First-principles data

With DFT-r2SCAN, we obtain for SrV$_{6}$O$_{11}$ in P6$_{3}$/mmc a distance between the nearest vanadium and oxygen atoms of 1.83 angstrom and a distance between the nearest strontium and oxygen atoms of 2.73 angstrom. Calculations on Ti$_{5}$Al$_{2}$C$_{3}$ in R$\bar{3}$m with DFT-r2SCAN yield a distance between the nearest titanium and carbon atoms of 2.07 angstrom and a distance between the nearest titanium and aluminum atoms of 2.88 angstrom. Calculations on BiTa7O19 in P-6c2 with DFT-r2SCAN yield a distance between the nearest tantalum and oxygen atoms of 1.91 angstrom and a distance between the nearest bismuth and oxygen atoms of 2.43 angstrom. Calculations on orthorhombic perovskite GdGaO$_{3}$ with DFT-r2SCAN yield a distance between the nearest gallium and oxygen atoms of 1.98 angstrom and a distance between the nearest gadolinium and oxygen atoms of 2.28 angstrom. Calculations on BaCa$_{3}$Pt in I4mm with r²SCAN+rVV10 yield a distance between the nearest calcium and platinum atoms of 2.77 angstrom and a distance between the nearest barium and platinum atoms of 3.03 angstrom. With r²SCAN+U, we obtain for MnSnO$_{3}$ in R3c a distance between the nearest tin and oxygen atoms of 2.04 angstrom and a distance between the nearest manganese and oxygen atoms of 2.11 angstrom. With DFT-r2SCAN, we obtain for CaCu in P2$_{1}$/m a nearest-neighbour Cu–Cu distance of 2.44 angstrom and a distance between the nearest calcium and copper atoms of 2.99 angstrom. With DFT-r2SCAN, we obtain for La$_{4}$Zr$_{3}$O$_{12}$ in P1 a distance between the nearest zirconium and oxygen atoms of 2.06 angstrom and a distance between the nearest lanthanum and oxygen atoms of 2.33 angstrom. With DFT-r2SCAN, we obtain for MgPdGa in P$\bar{6}$2m a distance between the nearest palladium and gallium atoms of 2.63 angstrom and a distance between the nearest magnesium and palladium atoms of 2.77 angstrom. With DFT-r2SCAN, we obtain for LaAlO3 in I4/mcm a distance between the nearest aluminum and oxygen atoms of 1.90 angstrom and a distance between the nearest lanthanum and oxygen atoms of 2.55 angstrom. Calculations on Ba$_{2}$NiOsO$_{6}$ in Fm$\bar{3}$m with r²SCAN+U yield a distance between the nearest osmium and oxygen atoms of 1.93 angstrom, a distance between the nearest nickel and oxygen atoms of 2.09 angstrom and a distance between the nearest barium and oxygen atoms of 2.85 angstrom. With r²SCAN+rVV10, we obtain for CdZn3Te4 in P-43m a distance between the nearest zinc and tellurium atoms of 2.65 angstrom and a distance between the nearest cadmium and tellurium atoms of 2.79 angstrom. Calculations on In$_{6}$S$_{7}$ in P2$_{1}$/m with DFT-r2SCAN yield a distance between the nearest indium and sulfur atoms of 2.53 angstrom. Calculations on orthorhombic Bi2Se3 in Pnma with r²SCAN+rVV10 yield a distance between the nearest bismuth and selenium atoms of 2.72 angstrom. With r²SCAN+U+rVV10, we obtain for NaMnCl$_{5}$ in C2/c a distance between the nearest manganese and chlorine atoms of 2.26 angstrom and a distance between the nearest sodium and chlorine atoms of 2.81 angstrom. Calculations on CaPd$_{2}$As$_{2}$ in I4/mmm with DFT-r2SCAN yield a nearest-neighbour As–As distance of 2.45 angstrom, a distance between the nearest palladium and arsenic atoms of 2.53 angstrom and a distance between the nearest calcium and arsenic atoms of 3.28 angstrom.